Computed values

## V3Fe4Zn in R-3m
DFT (r2SCAN) results
electron occupation of the 3d subshell per vanadium atom: 4.0
centre of gravity of the occupied V 3d states with respect to the Fermi energy: -2.39 eV
electron occupation of the 3d subshell per iron atom: 6.7
centre of gravity of the occupied Fe 3d states with respect to the Fermi energy: -2.97 eV
electron occupation of the 3d subshell per zinc atom: 9.9
centre of gravity of the occupied Zn 3d states with respect to the Fermi energy: -7.43 eV

## C9H13CuIN9S3 in P-1
r2SCAN+rVV10 results
electron occupation of the 3d subshell per copper atom: 9.7
VBM-referenced center of mass of the occupied Cu 3d partial DOS: -1.08 eV
electron occupation of the 2p subshell per carbon atom: 2.4
VBM-referenced center of mass of the occupied C 2p partial DOS: -6.67 eV
electron occupation of the 2p subshell per nitrogen atom: 3.0
VBM-referenced center of mass of the occupied N 2p partial DOS: -6.00 eV

## LaVGe in P4/nmm
DFT (r2SCAN) results
electron occupation of the 4s subshell per germanium atom: 1.4
centre of gravity of the occupied Ge 4s states with respect to the Fermi energy: -8.41 eV
electron occupation of the 4p subshell per germanium atom: 3.1
centre of gravity of the occupied Ge 4p states with respect to the Fermi energy: -2.30 eV

## Sr6Ga5N in R-3c
DFT (r2SCAN) results
electron occupation of the 4s subshell per gallium atom: 1.3
centre of gravity of the occupied Ga 4s states with respect to the Fermi energy: -5.72 eV
electron occupation of the 4p subshell per gallium atom: 2.7
centre of gravity of the occupied Ga 4p states with respect to the Fermi energy: -1.99 eV
electron occupation of the 2p subshell per nitrogen atom: 4.8
centre of gravity of the occupied N 2p states with respect to the Fermi energy: -2.13 eV

## AcCr(PO4)2 in P-3
r2SCAN+U results
electron occupation of the 3p subshell per phosphorus atom: 1.0
VBM-referenced center of mass of the occupied P 3p partial DOS: -5.66 eV
electron occupation of the 2p subshell per oxygen atom: 4.9
VBM-referenced center of mass of the occupied O 2p partial DOS: -3.35 eV

## Cu11Ga9 in P2/m
DFT (r2SCAN) results
electron occupation of the 3d subshell per copper atom: 9.7
centre of gravity of the occupied Cu 3d states with respect to the Fermi energy: -3.77 eV
electron occupation of the 4s subshell per gallium atom: 1.2
centre of gravity of the occupied Ga 4s states with respect to the Fermi energy: -6.81 eV
electron occupation of the 4p subshell per gallium atom: 2.4
centre of gravity of the occupied Ga 4p states with respect to the Fermi energy: -4.01 eV

## Tl3TeS3 in C2/m
r2SCAN+rVV10 results
electron occupation of the 6s subshell per thallium atom: 1.8
centre of gravity of the occupied Tl 6s states with respect to the Fermi energy: -4.63 eV
electron occupation of the 6p subshell per thallium atom: 1.1
electron occupation of the 5s subshell per tellurium atom: 1.9
centre of gravity of the occupied Te 5s states with respect to the Fermi energy: -11.47 eV
electron occupation of the 5p subshell per tellurium atom: 3.5

## C8H12N2O6 in P21/c
r2SCAN+rVV10 results
electron occupation of the 2p subshell per carbon atom: 2.4
VBM-referenced center of mass of the occupied C 2p partial DOS: -5.45 eV
electron occupation of the 1s subshell per hydrogen atom: 0.6
VBM-referenced center of mass of the occupied H 1s partial DOS: -5.33 eV
electron occupation of the 2p subshell per oxygen atom: 4.5
VBM-referenced center of mass of the occupied O 2p partial DOS: -3.48 eV